First-principles data

Task: estimate the hybrid DFT (HSE06) result for Cs3AuI2 [I4/mmm] (remark: without LO-TO splitting).
Answer: top optical phonon 62 cm-1

Q: What does revTPSS give for SrAuZn [No. 74] (remark: doubtful: it includes the strain energy of another functional's geometry)?
A: The energy of formation is -0.37 eV/atom.

Q: What does r2SCAN+D3(BJ) give for Cd3Zn3O2Te4 [No. 8]?
A: The energy of formation is -0.57 eV/atom.

Q: What does DFT-PBEsol give for WRu2Cu [No. 40]?
A: The lowest optical phonon at the zone centre (negative if imaginary) is 87.27 cm⁻¹, the electron-phonon coupling constant λ is 0.435 and the electrons' mean free path at 300 K is 4.431 nm.

Task: estimate the r2SCAN+D3(BJ) result for HfSn2O6 [No. 148] (at 2 GPa) (remark: without LO-TO splitting).
Answer: top optical phonon 629 cm-1

Q: What does DFT-PBEsol give for Hf3Si5 [No. 189]?
A: The energy of formation is -0.54 eV/atom.

Q: What does DFT (r2SCAN) give for Li2TiSe3 [No. 44] (remark: without LO-TO splitting)?
A: The top optical phonon is 376 cm-1.

Task: estimate the DFT-PBEsol result for MgHgSe2 [R-3m].
Answer: volume 27.9 Å³/atom

Task: estimate the DFT (r2SCAN) result for Na2AgBr3 [No. 71] (in the unit cell of Na2AgCl3).
Answer: static permittivity 5.9

Q: What does BEEF-vdW give for In4AlP5 [No. 160]?
A: The mean electron mass is 0.07 m_e.

Q: What does WC give for NaAgLiSb [P63mc] (+1% biaxial strain in the (0001) plane)?
A: The volume is 22.0 Å³/atom.

Task: estimate the DFT (LDA) result for GaAlB2N4 [No. 6].
Answer: energy of formation -1.19 eV/atom

Q: What does hybrid DFT (HSE06) give for SrCaAu2Ga2 [P-3m1] (+1.5% uniaxial strain along [1-100], other dimensions held)?
A: The calculated band gap is 0.00 eV.

Q: What does hybrid DFT (HSE06) give for Al4Ga [No. 87]?
A: The lowest optical phonon at the zone centre (negative if imaginary) is 133.3 cm⁻¹.

Task: estimate the PET-MAD-S 1.6 (machine-learned potential) result for Zr3AgZn2 [No. 123] ((001) plane strained biaxially by +1.6%, remaining dimensions unchanged).
Answer: energy relative to the unstrained cell 6.519 meV/atom and mean in-plane stress, positive in tension 3.347 GPa

Task: estimate the DFT-PBEsol result for antiperovskite Ni3MgC.
Answer: volume 10.7 Å³/atom

Q: What does SG4 give for Cd3Zn2SeTe4 [No. 119] (remark: doubtful)?
A: The mean electronic relative permittivity is 9.405 and the long-wavelength refractive index (mean over directions) is 3.067.

Q: What does DFT (r2SCAN) give for RbLi2PBr6 [No. 148] (remark: doubtful)?
A: The mean electron mass is 1.02 m_e.

Q: What does r2SCAN+D3(BJ) give for Zr3S3Se2Te [No. 8]?
A: The shortest distance from Se to its first shell of neighbours is 2.662 Å and the longest distance from Se to its first shell of neighbours is 2.717 Å.

Task: estimate the DFT (LDA) result for Ca2H2BrI [P4mm].
Answer: volume 19.6 Å³/atom

Task: estimate the DFT (r2SCAN) result for CuAu-ordered AlGaN2 (periodic 1/1 multilayer).
Answer: density 4.745 g/cm³, mean distance to the nearest neighbour 1.906 Å, lattice constant a 3.141 Å, lattice constant c 4.425 Å, mean distance from Al to its 4 nearest neighbours 1.891 Å and mean distance from Ga to its 4 nearest neighbours 1.951 Å

Task: estimate the DFT-PBEsol result for CoIr3Sb4Te4 [No. 146] (-2.4% (0001) biaxial strain).
Answer: energy relative to the unstrained cell 20.65 meV/atom and mean in-plane stress, positive in tension -6.765 GPa

Task: estimate the DFT (r2SCAN) result for TiSi2O6 [No. 162].
Answer: static permittivity 27.8

Task: estimate the DFT (LDA) result for Ca2MgTe3 [No. 164] (remark: without LO-TO splitting).
Answer: top optical phonon 255 cm-1